Simulation summary

Formula & Symmetry & Functional & Remark & Result \\
\hline
Ca$_{3}$FeCu$_{2}$O$_{6}$ & C2/m & PET-OMat-S (machine-learned potential) & - & cell volume per atom 12.2 Å^3/atom \\
LaZnAl & Ima2 & rev-vdW-DF2 & doubtful: it includes the strain energy of another functional's geometry & enthalpy of formation -0.45 eV/atom \\